DFT results

Crystal & Space group & Theory & Volume [Å³ per atom] \\
\hline
tetragonal TaAg3O4 & P4_122 & r2SCAN & 14.1 \\